Computed values

HSE06 gives the Ca_Al-V_N associate in wurtzite aluminum nitride (charge +1, spin 1/2, about Cs symmetry, nucleus: Al with 3 N at 1.82 to 1.85 Å, with the most spin, mean of 2 alike) (remark: the isotropic part lacks core polarization) an isotropic ²⁷Al hyperfine coupling a of 84.4 MHz and an axial ²⁷Al hyperfine coupling b (A∥ = a + 2b) of 16.3 MHz.